Calculated properties

| formula | functional | remark | result |
|---|---|---|---|
| Ge/Hg0.125Zn0.875S0.0625Se0.9375 heterojunction on GaAs(110) | HSE06 + spin-orbit coupling | - | valence band offset E_v(first layer) − E_v(second layer) 1.291 eV; calculated band gap of the first layer 0.711 eV; calculated band gap of the second layer 1.884 eV |
| monolayer GaS on In(101) | r2SCAN+rVV10 with HSE06 band edges | this method failed a lab check: a barrier's change between two contacts, against spectra | Schottky barrier Φ_n 0.48 eV; Schottky barrier Φ_p 2.794 eV |